In2Ti2O7(110) [C2/m] (15.6 Å thick film) was studied in PBEsol, where its surface energy equals 1.01 J/m².
Within r2SCAN, a substitutional carbon impurity at the selenium site in PdSe2 (palladium diselenide) [Pa-3] (1/16 substitution) is found to have a density of states within about 0.4 eV of the Fermi level of 0.527 states/eV per atom.